Calculated properties

Within r²SCAN molecular dynamics, one impact of a neutral 35 eV Ar atom on free monolayer of h-BN (incident along the normal, on a line that passes 0.71 Å from B at the top and 0.73 Å from N at the top, slab at 0 K) (remark: not checked against measurements; one trajectory, not a mean) is found to have a kinetic energy of the reflected Ar of 0.76 eV, a share of its energy that the reflected Ar keeps of 2.2 %, an exit angle of the reflected Ar (from the normal) of 27 degrees and a scattering angle of the reflected Ar (from its incident direction) of 153 degrees.

Within r²SCAN molecular dynamics, one impact of a neutral 25 eV Ar atom on bare MgO(100) (incident along the normal, aimed at a point 0.1 Å from the middle of the widest gap between the top atoms, on a line that passes 1.40 Å from O at the top and 1.45 Å from Mg at the top, slab at 0 K) (remark: not checked against measurements; the total energy wasn't well conserved; one trajectory, not a mean) is found to have a kinetic energy of the reflected Ar of 10.43 eV and a share of its energy that the reflected Ar keeps of 41.7 %.

Within r²SCAN molecular dynamics, one impact of a neutral 50 eV Ar atom on α-quartz SiO2(0001) bearing 9.7 nm⁻² geminal silanols, OH-to-Cl exchanged at 9.7 nm⁻² (θ = 0°, impact point 0.1 Å from the uppermost Si atom, impact parameter 1.31 Å to an Cl at +1.5 Å and 0.10 Å to an Si at 0 Å relative to the top, Ts = 0 K) (remark: not checked against measurements; one trajectory, not a mean) is found to have a kinetic energy of the reflected Ar of 1.45 eV, a share of its energy that the reflected Ar keeps of 2.9 %, an exit angle of the reflected Ar (from the normal) of 18 degrees, a scattering angle of the reflected Ar (from its incident direction) of 162 degrees, a kinetic energy of the Cl2 ejected from the front of 3.40 eV and an exit angle of the Cl2 ejected from the front (from the normal) of 12 degrees.

One impact of a neutral 25 eV Ar atom on clean β-Si3N4 (0001) surface after reconstruction (θi = 0°, aim point 0.1 Å off the centre of the largest gap between the top atoms, impact parameters 0.24 Å to N (1.7 Å below the top) and 1.54 Å to Si (1.9 Å below the top), T = 0 K) was studied in r²SCAN molecular dynamics (remark: not checked against measurements; one trajectory, not a mean), where its kinetic energy of the reflected Ar equals 3.67 eV, its share of its energy that the reflected Ar keeps equals 14.7 %, its exit angle of the reflected Ar (from the normal) equals 25 degrees and its scattering angle of the reflected Ar (from its incident direction) equals 155 degrees.